* Ni2Pd6Te (I4/mmm, No. 139): GGA-PBEsol ΔHf -0.08 eV per atom
* Hf2TiO6 (P-1), no spin: r²SCAN density 8.55 g cm⁻³, cohesive energy 7.46 eV per atom
* copper(I) ferrite (Pc, No. 7): r2SCAN+U density 4.55 g cm⁻³, E_compound − E_competing phases 149 meV per atom; vs lab value: CuFeO2 (delafossite, R-3m): density = 5.41 g/cm³
* pentaniobium trisilicide (0001) surface (P63/mcm, No. 193): r²SCAN surface energy γ 2.03 J/m2
* Cu6GeWS8 (F-43m): r²SCAN (remark: the crystal is unstable) energy released on O2 uptake 4.65 eV per molecule
* CoNiB (310) surface (P4/mbm, No. 127): r²SCAN work function φ 4.70 eV
* CaY2Po4 (Cmcm, No. 63): r2SCAN+rVV10 bulk modulus 41 GPa
* CuMgCrTe3 (Pmmm, No. 47): r2SCAN+rVV10 ΔHf -0.33 eV per atom